Simulation summary

HSE predicts that Na on Ga's site in zinc-blende GaAs (space group F-43m) (charge -1, spin 1/2, about C3v symmetry, nucleus: As with 3 Ga at 2.40 to 2.41 Å and 1 Na at 2.65 Å, 4.55 Å from the atom with the most spin, mean of 3 alike) (remark: the isotropic part lacks core polarization; in a test radical the isotropic part was over 25% off the all-electron value) has an A_iso(⁷⁵As) of 8.65 MHz and a ⁷⁵As anisotropic HFCC (A∥ − A_iso)/2 of 5.58 MHz.